We ran DD-RSH-CAM on interstitial Ag in normal spinel magnesium aluminate (remark: a lower state may be missing; this method missed its lab check on levels) and found that its full width at half maximum of the emission band at 300 K for electron capture at charge +2 is 0.85 eV.